The C-vacancy pair (CO–VO) in ordered Hf0.5Zr0.5O2 (Pc) (polar orthorhombic phase, Hf and Zr in alternate (001) planes, charge +3, spin 1/2, on the O site with 1 Hf and 2 Zr at a mean 2.11 Å and the O site with 2 Hf and 1 Zr at a mean 2.11 Å, about C1 symmetry, nucleus: Hf with 5 O at 2.05 to 2.11 Å and 1 C at 2.19 Å, 2.19 Å from the atom with the most spin) was studied in PBEsol on HSE06 geometries, where its net spin on the atom (in its Voronoi cell) equals 0.044 electrons.
a gallium dangling bond back-bonded to three arsenic atoms near the interface of HfO2 with the (110) surface of GaAs (1.0 Å into the GaAs from interface 1, the upper (110) face of GaAs against HfO2, total charge 0, reaction: Ga• + H2 → Ga-H + H) was studied in HSE06 (remark: one path at one site in one model; the H2 is bound to the site; the released atom ends up bonded, not free; an end point may not be fully relaxed; not checked against measurements), where its forward barrier equals 0.73 eV.